orthorhombic lithium copper manganese oxide LiCuMnO<sub>4</sub> (space group No. 74), (110) face
functional: RPBE
remark: on (110), N next to Mn, H to O
dissociative chemisorption energy of NH<sub>3</sub> with fragments on neighbouring sites at the RPBE level: -0.06 eV